orthorhombic CoGaMg (No. 62) by r²SCAN -> magnetic moment 0.00 μB/atom
NiCoTa2Te2 (R3m) by r2SCAN+rVV10 (remark: the magnetic order is undecided) -> magnetic moment 0.17 μB/atom
hexagonal As$_2$Ba$_2$Sr$_2$Te (No. 194) by r2SCAN+rVV10 -> magnetic moment 0.00 μB/atom
hexagonal CoRe$_3$ (No. 194) by r²SCAN -> magnetic moment 0.17 μB/atom
rhombohedral O$_2$RbSm (No. 166) by r2SCAN+rVV10 (remark: 4f moments left out) -> magnetic moment 0.00 μB/atom
RbTiCl4 (Cmcm) by r2SCAN+U+rVV10 -> magnetic moment 0.00 μB/atom
trigonal Be$_3$Co$_2$Cu (No. 164) by r²SCAN -> magnetic moment 0.00 μB/atom
tetragonal GaMnRhV (No. 119) by r²SCAN -> magnetic moment 0.40 μB/atom
PbCrO3 (Fd-3m) by r²SCAN -> magnetic moment 0.33 μB/atom
AgBa2O3 (Immm) by r²SCAN -> magnetic moment 0.00 μB/atom
NaFeSe2 (C2/c) by r²SCAN -> magnetic moment 0.00 μB/atom
cubic AlF$_6$RbTl$_2$ (No. 225) by r2SCAN0 -> magnetic moment 0.00 μB/atom
trigonal CaF$_2$P$_2$Si$_2$ (No. 156) by r2SCAN+rVV10 -> magnetic moment 0.00 μB/atom
rhombohedral Ba$_3$NbNi$_2$O$_9$ (No. 160) by r2SCAN+U -> magnetic moment 0.20 μB/atom
Sr2FeRuO6 (I4/m) by GGA-PBE -> magnetic moment 0.00 μB/atom
tetragonal B$_3$CaSi (No. 141) by r²SCAN -> magnetic moment 0.00 μB/atom